{"compound": "ScZr4Ru5", "space_group": "P4/mmm, tetragonal", "method": "r²SCAN", "density of electronic states at εF [per eV per atom]": 0.26}
{"compound": "Tutton salt Cs2Cr(SO4)2·6H2O", "method": "HSE06", "calculated Eg^dir [eV]": 3.97}
{"compound": "BaRh2Zn2", "space_group": "I4/mmm", "method": "r²SCAN", "optical dielectric constant (real part, 633 nm)": 1.6, "imaginary part of the dielectric function at 633 nm": 17}
{"compound": "Na2BiPuO6", "space_group": "R3, rhombohedral", "method": "r2SCAN shifted to the HSE06 gap", "calculated excess of the optical onset over the energy gap [eV]": 0.05, "direct absorption onset at α = 10 μm⁻¹ [eV]": 2.15, "direct-transition absorption coefficient α(589 nm) [per μm]": 7.3, "ideal solar conversion efficiency of a 0.5 micron thick PV cell without phonon-assisted absorption [%]": 25.4}
{"compound": "RaHI", "space_group": "P4/nmm, tetragonal", "method": "r2SCAN+rVV10 shifted to the HSE06 gap", "direct absorption onset at α = 1 μm⁻¹ [eV]": 4.87, "calculated excess of the optical onset over the energy gap [eV]": 1.04, "direct absorption onset at α = 10 μm⁻¹ [eV]": 5.30, "direct-transition absorption coefficient α(589 nm) [per μm]": 0.00, "ideal solar conversion efficiency of a 0.5 micron thick PV cell without phonon-assisted absorption [%]": 0.0}
{"compound": "Nb12AuSn3", "space_group": "Pmmm", "method": "r²SCAN", "average net Bader charge per Nb atom [e]": 0.39, "average net Bader charge per Au atom [e]": -1.74, "average net Bader charge per Sn atom [e]": -0.98}
{"compound": "Rb3TaCl2F6", "space_group": "C2/m, monoclinic", "method": "HSE06", "calculated Eg^dir [eV]": 4.96, "calculated band gap with SOC [eV]": 4.85, "calculated Eg^dir (with SOC) [eV]": 4.85}
{"compound": "CrHfN2", "space_group": "R-3m", "method": "r²SCAN", "chromium 3d density of states at the Fermi energy per eV per chromium atom": 0.50, "hafnium 5d density of states at the Fermi energy per eV per hafnium atom": 0.24, "nitrogen 2p density of states at the Fermi energy per eV per nitrogen atom": 0.057}
{"compound": "Ba3La3ScSe8", "space_group": "R-3m, rhombohedral", "method": "r2SCAN+rVV10", "mean atomic volume [A^3/atom]": 32}
{"compound": "Ti4V2Ga3", "space_group": "C2/m, monoclinic", "method": "r²SCAN", "Ti 3d electron count per atom (filled states)": 2.9, "occupied Ti 3d band centre relative to EF [eV]": -1.43, "V 3d electron count per atom (filled states)": 3.9, "occupied V 3d band centre relative to EF [eV]": -1.48, "Ga 4s electron count per atom (filled states)": 1.2, "occupied Ga 4s band centre relative to EF [eV]": -6.89}
{"compound": "HfNbN", "space_group": "P3m1, trigonal", "method": "r²SCAN", "Vzz at the Hf nucleus [×10²¹ V/m²]": -4.62, "EFG asymmetry parameter η at the Hf site": 0.00, "absolute value of eQV_zz/h at the hafnium nucleus [MHz]": 377, "Hf NQR frequency ν_NQR (highest line) [MHz]": 80.7, "Vzz at the Nb nucleus [×10²¹ V/m²]": -4.57, "EFG asymmetry parameter η at the Nb site": 0.00}
{"compound": "SrFe3Ge2", "space_group": "P63/mmc", "method": "r²SCAN", "formation energy per atom [eV/atom]": -0.2}